Computed values

1. rock-salt MgO, -2.4% biaxial strain in the (001) plane: PET-MAD-S 1.6 (machine-learned potential) energy relative to the unstrained cell 12.85 meV/atom, mean in-plane stress, positive in tension -9.778 GPa
2. Li4NbCu3O8 [C2/m], +1.5% biaxial strain in the (001) plane: MACE-MPA-0 (machine-learned potential) energy relative to the unstrained cell 2.795 meV/atom, mean in-plane stress, positive in tension 2.920 GPa
3. Pb5SnS4Se2 [C2/m], +3% uniaxial strain along [010], other dimensions held: DFT (PBE) energy relative to the unstrained cell 6.294 meV/atom, uniaxial stress, positive in tension 2.408 GPa
4. In4N3As [Amm2], +2% biaxial strain in the (010) plane: PET-OMAD-S (machine-learned potential) energy relative to the unstrained cell 6.796 meV/atom, mean in-plane stress, positive in tension 2.958 GPa
5. FeCoNi2 [Pmm2], +2.4% biaxial strain in the (010) plane: PET-OMat-S (machine-learned potential) energy relative to the unstrained cell 8.509 meV/atom, mean in-plane stress, positive in tension 4.851 GPa
6. MnZn4S5 [P3m1], +4.5% shear strain between [0001] and [1-100]: MACE-MPA-0 (machine-learned potential) energy relative to the unstrained cell 2.605 meV/atom, shear stress 0.911 GPa
7. Hf2TiVO8 [C2/m], -2.4% biaxial strain in the (001) plane, other dimensions held: PET-OMat-S (machine-learned potential) energy relative to the unstrained cell 21.57 meV/atom, mean in-plane stress, positive in tension -12.89 GPa
8. ZrTi3S8 [C222], -1.5% biaxial strain in the (001) plane, other dimensions held: MACE-MPA-0 (machine-learned potential) energy relative to the unstrained cell 3.129 meV/atom, mean in-plane stress, positive in tension -1.638 GPa
9. beta-Zn2V2O7 [C2/m], +2% biaxial strain in the (010) plane: SevenNet-l3i5 (machine-learned potential) energy relative to the unstrained cell 3.856 meV/atom, mean in-plane stress, positive in tension 2.435 GPa
10. Ba2AgSb [Fm-3m], +3% biaxial strain in the (001) plane: PBE+D3 (remark: doubtful) energy relative to the unstrained cell 14.07 meV/atom, mean in-plane stress, positive in tension 2.189 GPa
11. RbZn4As3 [P4/mmm], -1.5% biaxial strain in the (001) plane: DFT (PBE) energy relative to the unstrained cell 2.492 meV/atom, mean in-plane stress, positive in tension -1.111 GPa
12. VTaO4 [I41md], +2% biaxial strain in the (001) plane: PET-OMat-S (machine-learned potential) energy relative to the unstrained cell 10.14 meV/atom, mean in-plane stress, positive in tension 6.907 GPa
13. CoV2S2Se2 [Cm], +1% biaxial strain in the (001) plane, other dimensions held: PET-OMat-S (machine-learned potential) energy relative to the unstrained cell 1.747 meV/atom, mean in-plane stress, positive in tension 1.696 GPa
14. Cu2WS4, isolated sheet, +4% biaxial strain in its plane: r2SCAN meta-GGA (remark: doubtful) energy relative to the unstrained cell 23.20 meV/atom
15. WV3Si2Ge2 [Pm], +1.5% shear strain between [010] and [100]: PET-OMAD-S (machine-learned potential) energy relative to the unstrained cell 0.160 meV/atom, shear stress 0.009 GPa
16. Ag2CuSn [Pmm2], +2% biaxial strain in the (001) plane: DFT (PBE) energy relative to the unstrained cell 4.487 meV/atom, mean in-plane stress, positive in tension 1.999 GPa
17. Sr2TiSnO6 [P4/mmm], +1% uniaxial strain along [100], other dimensions held: MACE-MPA-0 (machine-learned potential) energy relative to the unstrained cell 1.119 meV/atom, uniaxial stress, positive in tension 2.707 GPa
18. Ag3Cu3Sn2 [Amm2], +0.5% uniaxial strain along [010]: SevenNet-0 (machine-learned potential) energy relative to the unstrained cell 0.047 meV/atom, uniaxial stress, positive in tension 0.175 GPa
19. ordered Ta0.5Nb0.5P [Pc], -0.75% biaxial strain in the (001) plane: SevenNet-0 (machine-learned potential) energy relative to the unstrained cell 1.886 meV/atom, mean in-plane stress, positive in tension -2.494 GPa
20. PbZrO3 [Amm2], +1% biaxial strain in the (010) plane, other dimensions held: DFT (PBEsol) energy relative to the unstrained cell 2.215 meV/atom, mean in-plane stress, positive in tension 2.805 GPa
21. Pb5Hf4ZrO15 [Cmm2], +1% biaxial strain in the (001) plane: MACE-MPA-0 (machine-learned potential) energy relative to the unstrained cell 2.122 meV/atom, mean in-plane stress, positive in tension 2.286 GPa
22. Pb2HfTiO6 [Fm-3m], +1.2% uniaxial strain along [110]: SevenNet-0 (machine-learned potential) energy relative to the unstrained cell 0.876 meV/atom, uniaxial stress, positive in tension 1.826 GPa
23. hexagonal LaCl3, -1.6% biaxial strain in the (0001) plane: CHGNet 0.3.0 (machine-learned potential) energy relative to the unstrained cell 1.250 meV/atom, mean in-plane stress, positive in tension -0.463 GPa
24. In3GaAl2N6 [Cm], +2.4% biaxial strain in the (001) plane: MACE-MPA-0 (machine-learned potential) energy relative to the unstrained cell 10.54 meV/atom, mean in-plane stress, positive in tension 5.174 GPa
25. CeCu3GaAl [P2/m], +2.4% biaxial strain in the (010) plane, other dimensions held: DFT-LDA energy relative to the unstrained cell 14.30 meV/atom, mean in-plane stress, positive in tension 5.841 GPa
26. ordered W0.5Mo0.5S2 [P-6m2], +2% biaxial strain in the (0001) plane, other dimensions held: PBE+D3(BJ) energy relative to the unstrained cell 11.71 meV/atom, mean in-plane stress, positive in tension 5.468 GPa
27. InN [F-43m], -1% biaxial strain in the (001) plane: DFT-LDA energy relative to the unstrained cell 1.452 meV/atom, mean in-plane stress, positive in tension -1.422 GPa
28. WMoGe2Si2 [Cmmm], +2.25% shear strain between [100] and [010]: PET-OMAD-S (machine-learned potential) energy relative to the unstrained cell 3.229 meV/atom, shear stress 3.304 GPa
29. InGa2N3 [P3m1], +6.75% shear strain between [11-20] and [0001]: DFT (PBEsol) energy relative to the unstrained cell 11.49 meV/atom, shear stress 4.274 GPa
30. orthorhombic LaLuO3, +1.5% uniaxial strain along [010]: SevenNet-l3i5 (machine-learned potential) energy relative to the unstrained cell 1.504 meV/atom, uniaxial stress, positive in tension 2.147 GPa
31. ordered Sn0.25Ge0.375Si0.375 [Cm], +1.2% uniaxial strain along [100]: GFN1-xTB (tight binding) energy relative to the unstrained cell 1.058 meV/atom, uniaxial stress, positive in tension 1.131 GPa
32. Sc2InAlN4 [P2/m], -1.5% biaxial strain in the (001) plane: DFT-LDA energy relative to the unstrained cell 8.133 meV/atom, mean in-plane stress, positive in tension -8.103 GPa